gaseous Rh(OMe), name: methoxorhodium by PBE0-D3(BJ)//ωB97X-D3(BJ) (remark: not checked against measurements) → vertical ionization energy 7.79 eV, adiabatic ionization energy (the cation is rearranged) 7.14 eV, vertical electron affinity 0.91 eV
vacant O site near the boundary between non-crystalline Y₂O₃ and non-crystalline SiO₂, 1.3 Å into the amorphous Y2O3 from interface 1, total charge +1, reaction: H in the O vacancy → the vacancy + H on a nearby anion by HSE06 + transition-state theory with a kT/h prefactor (remark: one path at one site in one model; not checked against measurements) → log10 of the zero-point-corrected forward rate per second (at 125 °C) -21.9, log10 of the zero-point-corrected forward rate per second (at 400 °C) -7.5